DFT results

* Si₅Y₃ (Fdd2): r2SCAN plasma frequency ω_p 2.6 eV, ⟨v_F²⟩^(1/2) 0.35 ×10⁶ m/s, total density of states at E_F (spin up + spin down) 0.41 per eV per atom, λ_e-ph 0.47, electron-phonon coupling parameter for transport 0.47, phonon energy at which the cumulative transport electron-phonon coupling reaches half its total 22 meV
* Ca₂NNbO₃ (Cmc2₁), holes: r²SCAN+SOC (remark: The holes are so heavy that they may hop rather than move in bands, which the calculation assumes) thermoelectric power (TEP) at 300 K with doping of 1e+18 per cubic centimetre 780 μV K⁻¹, thermoelectric power (TEP) at 300 K with doping of 1e+19 per cubic centimetre 581 μV K⁻¹, thermoelectric power (TEP) at 300 K with doping of 1e+20 per cubic centimetre 385 μV K⁻¹, thermoelectric power (TEP) at 300 K with doping of 1e+21 per cubic centimetre 204 μV K⁻¹
* Ca₂GeO₄ (Fddd): r2SCAN d_NN(Ge–O) 1.76 Å, d_NN(Ca–O) 2.31 Å
* CuLaOS (P4/nmm), n-type carriers: r²SCAN+SOC thermoelectric power (TEP) at 300 K with doping of 1e+18 per cubic centimetre -478 μV K⁻¹, thermoelectric power (TEP) at 300 K with doping of 1e+19 per cubic centimetre -283 μV K⁻¹, thermoelectric power (TEP) at 300 K with doping of 1e+20 per cubic centimetre -112 μV K⁻¹, thermoelectric power (TEP) at 300 K with doping of 1e+21 per cubic centimetre -21 μV K⁻¹